DFT results

According to AM05, Ge₃C₅ (space group Cm) has a computed band gap of 1.03 eV.
According to MS2, the (100) surface of InAl4P2As3 (space group Imm2) (4.0 Å film) has a computed band gap of 1.84 eV.
At the HSE06@PBE level, La₂SeSO₂ (space group Cmc2₁) shows a computed band gap of 1.75 eV.
At the DFT-LDA level, the (001) facet of In₃Te (space group Pnma) (16.1 Å thick film) shows a computed band gap of 0.00 eV.
At the PBEsol+DMFT level, the (100) facet of YMn₂Ge₂ (space group I4/mmm) (5.8 Å thick film) shows a computed band gap of 0.00 eV.
At the GGA-PBEsol level, SrCaMg₂Ag₄ (space group Pmm2) shows a computed band gap of 0.00 eV.
According to GGA-PBEsol, the (001) facet of Ti₆AuGa₅ (space group Immm) (5.9 Å thick film) has a computed band gap of 0.00 eV.
According to r2SCAN+SOC, the (11-20) surface of SrAu2Cu (space group R-3m) (11.1 Å film) has a computed band gap of 0.00 eV.